formula; symmetry; system; method; smallest-magnitude principal value of the ¹³C hyperfine tensor [MHz]; intermediate-magnitude principal value of the ¹³C hyperfine tensor [MHz]; largest-magnitude principal value of the ¹³C hyperfine tensor [MHz]; core spin-polarisation contribution to the ¹³C Fermi contact term [MHz]
C; Fd-3m; B on C's site next to Mg on C's site, charge +1, spin 1, about C3v symmetry, nucleus: C with 3 C at 1.48 to 1.50 Å and 1 Mg at 1.92 Å, with the most spin, mean of 3 alike; HSE; 13.0; 13.5; 89.0; -29.5